Computed values

GGA-PBEsol predicts that Pd_6 on TiN(111) with the next N plane completely substituted by NH groups (no chemical reaction with the support) (remark: the same calculation in r2SCAN+rVV10 missed its lab check; an idealized termination; the flat form isn't level) has an energy of the heaped or upright form less the flat-lying form of -1.69 eV.